Calculated properties

formula & space group & system & theory & remark & (0/+) thermodynamic transition level above the valence band edge [eV] & pressure coefficient of ε(+1/0) − E$_{V}$ [meV/GPa] & pressure derivative of the (+1/0) level depth below the conduction-band minimum [meV/GPa] \\
\hline
α-quartz SiO2 & P3221 & Al on Si's site next to interstitial Cu, in its lowest form at each charge & r2SCAN meta-GGA & not checked against measurements & 1.85 & 35 & 58 \\